First-principles data

Q: What does r2SCAN give for VMoPd₄ (P4/mmm, #123)?
A: The atomic volume is 14.6 Å³/atom.

Q: What does PET-OMAD-S (machine-learned potential) give for InCu5Ga2 (I4/mmm) (remark: doubtful: it relaxed to a cell whose proportions differ from the given one's by over 8%)?
A: The atomic volume is 13.5 Å³/atom.

Task: estimate the HSE06 result for Rb₄O₈ICl₃ (Imm2, #44).
Answer: atomic volume 21.5 Å³/atom

Q: What does MACE-MPA-0 (machine-learned potential) give for Ni₅Cu₂Au₂ (Immm, #71)?
A: The atomic volume is 12.7 Å³/atom.